First-principles data

Within r²SCAN + SOC, Ti$_{2}$Cs$_{2}$O$_{5}$ [C2/m] is found to have a SOC-induced valence-band spin splitting of 0.00 meV, a k-linear spin-splitting coefficient of the valence band of 0.00 eV Å, a magnitude of the conduction-band spin splitting of 0.00 meV and a conduction-band spin-splitting coefficient α of 0.00 eV Å.
Within DFT (r2SCAN), SnGa$_{11}$Ag [C2/m] is found to have an Ag 4d PDOS per atom integrated over occupied states of 9.7, a barycentre of the filled part of the Ag 4d band referenced to the Fermi energy of -5.59 eV, a Ga 4s PDOS per atom integrated over occupied states of 1.2, a barycentre of the filled part of the Ga 4s band referenced to the Fermi energy of -5.53 eV, a Ga 4p PDOS per atom integrated over occupied states of 1.9 and a barycentre of the filled part of the Ga 4p band referenced to the Fermi energy of -4.16 eV.
MgCa$_{3}$Sr$_{2}$ [Cmmm] was studied in DFT (r2SCAN), where its stiffness matrix element C$_{44}$ equals 14.2 GPa, its stiffness matrix element C$_{55}$ equals 16.3 GPa and its stiffness matrix element C$_{66}$ equals 8.2 GPa.
AgPd$_{4}$Cr [Pmmm] was studied in DFT (r2SCAN), where its G equals 51.7 GPa, its Young's modulus E equals 140 GPa, its Poisson's ratio equals 0.35, its density ρ equals 10.7 g/cm^3, its B equals 155 GPa and its universal anisotropy equals 1.0.
Within DFT (r2SCAN), FeKP$_{2}$S$_{7}$ [C2] is found to have an average volume per atom of 24 A^3/atom.
Within DFT (r2SCAN), Co$_{9}$Nb$_{2}$Zr [R-3m] is found to have a principal EFG component V$_{zz}$ at the Zr site of 7.17 ×10²¹ V/m², an asymmetry parameter η of the Zr EFG tensor of 0.00, a Zr NQCC (absolute value) of 30.5 MHz, a highest NQR transition frequency for Zr of 9.16 MHz, a principal EFG component V$_{zz}$ at the Nb site of 5.40 ×10²¹ V/m² and an asymmetry parameter η of the Nb EFG tensor of 0.00.
LiZr$_{2}$P$_{3}$O$_{12}$ [P2$_{1}$/c] was studied in DFT (r2SCAN), where its mean Bader basin volume V$_{Bader}$ of Li equals 3.4 Å^3, its mean Bader basin volume V$_{Bader}$ of Zr equals 10.1 Å^3, its mean Bader basin volume V$_{Bader}$ of P equals 2.8 Å^3 and its mean Bader basin volume V$_{Bader}$ of O equals 17.2 Å^3.
V$_{2}$LiRbO$_{6}$ [C2/c] was studied in r²SCAN + SOC, where its SOC-induced valence-band spin splitting equals 0.00 meV, its k-linear spin-splitting coefficient of the valence band equals 0.00 eV Å, its magnitude of the conduction-band spin splitting equals 0.00 meV and its conduction-band spin-splitting coefficient α equals 0.00 eV Å.